Computed values

In2GaAlSb4 [P-4m2] was studied in PBE, where its lattice parameter along the a axis equals 4.545 Å and its lattice constant c equals 12.87 Å.
TaAl4 [C2/m] was studied in PBE, where its lattice parameter along the a axis equals 5.116 Å, its b equals 2.978 Å, its lattice constant c equals 11.28 Å, its ρ_calc equals 5.651 g/cm³, its average nearest-neighbour interatomic distance equals 2.789 Å and its mean bond length at the Ta site for 12-fold coordination equals 2.899 Å.